Simulation summary

* TiSnS2Se2 in P1: r²SCAN+D3(BJ) volume 22.9 Å³ per atom
* HgPbF6 in R-3: PBEsol (remark: doubtful) volume 16.7 Å³ per atom